Calculated properties

Q: What does DFT (r2SCAN) give for an O atom (bonded to 1 In and 3 Zn; 3.34 Å from the defect) at an O vacancy holding one H (charge +1; as H on metal; the missing O was bonded to 4 Zn; nearest metals Zn at 1.9 Å, Zn at 2.0 Å, Zn at 2.0 Å, Zn at 3.0 Å and Zn at 3.5 Å) in amorphous indium zinc oxide with an atomic In:Zn ratio of 1:3 (remark: not checked against measurements; a learned potential made the glass; without the cell's charged background, about 0.2 eV higher per unit of positive charge; with the core hole its sign may differ)?
A: The O 1s binding energy shift in the initial-state approximation, relative to the O mean in the pristine film is 0.54 eV and the initial-state ΔBE(O 1s) vs. the same atom without the defect is 0.12 eV.

Q: What does CCSD(T)//ωB97X-D3(BJ) give for the gas-phase dissociation SiMe3(OtBu) → SiMe2(OtBu) + CH3 (remark: not checked against measurements)?
A: The BDE(0 K) is 3.96 eV.

Q: What does HSE06 on r2SCAN geometries give for an O atom (bonded to 2 In and 2 Zn; 3.72 Å from the defect) at an O vacancy holding one H (charge -1; as H on metal; the missing O was bonded to 4 Zn; nearest metals Zn at 1.6 Å, Zn at 1.6 Å, Zn at 1.8 Å, Zn at 2.1 Å and Zn at 3.3 Å) in amorphous indium zinc oxide with an atomic In:Zn ratio of 1:2 (remark: such values missed their lab check; a learned potential made the glass; it may ionize in a larger cell; metals trap two of the electrons, and in HSE06 such forms are almost never as stable as charge +1)?
A: The ¹⁷O NMR quadrupolar coupling parameter C_Q is -1.46 MHz.

Q: What does LAK on r2SCAN geometries give for an O atom (bonded to 3 In and 1 Zn; 3.94 Å from the defect) at interstitial H (charge +1; as a hydroxyl; nearest metals Zn at 2.4 Å, In at 2.5 Å, Zn at 2.7 Å, In at 2.8 Å and Ga at 2.8 Å) in amorphous oxide with a metal composition of In:Ga:Zn = 3:1:2 (remark: such values missed their lab check; a learned potential made the glass)?
A: The ¹⁷O NMR quadrupolar coupling parameter C_Q is -2.58 MHz.

Task: estimate the LAK on r2SCAN geometries result for an O atom (bonded to 4 Zn; 3.87 Å from the defect) at an O vacancy (charge 0; the missing O was bonded to 1 Ga and 3 Zn; nearest metals Zn at 1.5 Å, Ga at 1.7 Å, Zn at 2.2 Å, Zn at 2.2 Å and Zn at 3.3 Å) in amorphous gallium zinc oxide with an atomic Ga:Zn ratio of 1:2 (remark: such values missed their lab check; a learned potential made the glass).
Answer: ¹⁷O NMR quadrupolar coupling parameter C_Q 3.53 MHz

Q: What does transition-state theory on HSE06-D3(BJ)//r2SCAN+rVV10 give for the etch step HF(g) → F (on 1 Al) + H (on 1 O), with the surface's O-Al and O-Al parted (HF splitting its H-F bond, starting over Al and O) on amorphous Al$_2$O$_3$ slab carrying 7.2 F atoms per nm² of surface (1.11 nm² supercell) (remark: not checked against measurements; one patch of a glass that a learned potential made; the surface is metastable, as it has a lower form)?
A: The decadic logarithm of the barrier-crossing rate constant in s⁻¹ from the adsorbed state at 25 °C is 6.1, the decadic logarithm of the barrier-crossing rate constant in s⁻¹ from the adsorbed state at 250 °C is 9.1 and the decadic logarithm of the barrier-crossing rate constant in s⁻¹ from the adsorbed state at 600 °C is 10.7.

Task: estimate the HISS result for interstitial oxygen in amorphous indium gallium zinc oxide (In:Ga:Zn = 1:1:4) (mean across sites) (remark: a learned potential made the glass; not checked against measurements; it may sooner change its charge at some sites; a lower hop is often missed).
Answer: lowest single-hop barrier (charge -2, the spare oxide ion moves on) 0.68 eV

Q: What does DFT (r2SCAN) give for the recoil ejection of GeCl from the surface of Si$_{0.5}$Ge$_{0.5}$(100)-(2 × 1) with singly H-capped dimer atoms and 4.9 × 10¹⁴ cm⁻² of H replaced by Cl (kick along the outward normal to the group GeCl as a whole, which has 2 Ge-Si and 1 Ge-Ge bonds to the surface and whose Ge lies 2.10 Å below the highest atom, 1.22 nm² cell at 0 K) (remark: on a coarse k-mesh that may miss the band edges)?
A: The computed electronic band gap of the surface slab before the recoil impulse is 1.53 eV.

Q: What does DFT (r2SCAN) give for F replacing C adjacent to Sc replacing Si in 4H-silicon carbide (4H polytype, +2 charge state, C site with 4 Si neighbors at 1.88–1.90 Å and Si site with 4 C neighbors at 1.88–1.89 Å)?
A: The ⟨q$_{Bader}$⟩ over 2 C atoms at 3.7 Å from the defect centre is -2.73 e.

Q: What does rev-vdW-DF2 give for H$_2$O$_2$* on Cl-precovered Rh(111), 6.0 Cl nm⁻² (1.01 nm² surface supercell) (remark: an adsorbed state may be short-lived)?
A: The adsorbate net charge from Bader charge analysis is 0.03 e, the adsorption-induced work function change is -0.18 eV and the largest harmonic frequency of the adsorbed species is 3497 cm^-1.

Q: What does r2SCAN on HSE06 geometries give for Zn on Al's site in wurtzite AlN in P63mc (charge 0, spin 1/2, about C3v symmetry, nucleus: Al with 4 N at 1.87 to 1.90 Å, 1.9 Å from the atom with the most spin, mean of 3 alike) (remark: the isotropic part lacks core polarization)?
A: The isotropic component of the aluminum-27 hyperfine interaction is -21.6 MHz and the ²⁷Al anisotropic hyperfine constant b (A∥ = a + 2b) is 0.71 MHz.

Task: estimate the r2SCAN+rVV10 on rev-vdW-DF2 geometries result for an ordered monolayer of the phosphonic acid C6H2F5O3P (R-PO(OH)2 → RPO3H* + ½ H2, R = pentafluorophenyl) on clean Mo(110) (3.58 molecules/nm², 2 per cell) (remark: this kind of calculation missed its lab check; such changes were mostly too negative).
Answer: change in work function after coating (Δφ) -0.96 eV

Task: estimate the DFT (r2SCAN) result for an O atom (neighbours Ga at 1.91 Å (which has 4 O), Zn at 2.01 Å (5 O), Zn at 2.03 Å (4 O), Zn at 2.09 Å (4 O); 3.14 Å from the defect) at an O vacancy holding two H (charge 0; as two H on metals; the missing O was bonded to 2 Ga and 1 Zn; nearest metals Ga at 1.7 Å, Ga at 2.9 Å, Ga at 3.1 Å, Zn at 3.6 Å and Ga at 3.7 Å) in amorphous gallium zinc oxide with an atomic Ga:Zn ratio of 1:1 (remark: such values missed their lab check; a learned potential made the glass; includes a lasting rearrangement of the glass).
Answer: ¹⁷O NMR quadrupolar coupling parameter C_Q 2.53 MHz and quadrupolar asymmetry parameter η$_Q$ 0.84

Task: estimate the DFT (r2SCAN) result for Sr replacing La adjacent to an O vacancy in A-lanthanum oxide (most stable geometry for each charge state) (remark: not checked against measurements).
Answer: minimum eigenvalue of the elastic dipole tensor P(q = -1), electron chemical potential at the VBM (positive for a defect that expands the host) 4.7 eV, intermediate principal value of the elastic dipole tensor (positive = expansive) for charge state -1, Fermi level at the VBM 8.5 eV and maximum eigenvalue of the elastic dipole tensor P$_{ij}$ for q = -1 and E$_F$ = E$_{VBM}$ (positive = expansive) 9.2 eV

Q: What does r2SCAN+rVV10 give for the etch step *RuO2F + *F → RuO2F2(g) (the Ru is an adatom, and takes F from the terrace) on Ru(10-10) with 1.1 F per nm² on its terrace (0.92 nm² cell) (remark: not checked against measurements; its electronic state is in doubt; r2SCAN+rVV10's magnetism here may be an artefact; the initial surface has a lower form)?
A: The ΔE$_{rxn}$ before desorption of the products is 0.96 eV.

Task: estimate the DFT (r2SCAN) result for N replacing O adjacent to N replacing O in monoclinic hafnium oxide (4-fold Hf-coordinated O site (mean distance 2.20 Å) and 4-fold Hf-coordinated O site (mean distance 2.20 Å), total magnetic moment 1 μB for q = -1 and 0 μB for q = -2, metastable configuration for q = -2) (remark: one charge is never the lowest (negative U); the pair isn't bound at some charges; such values missed their lab check).
Answer: emission FWHM at 0 K for electron capture in charge state -1 0.51 eV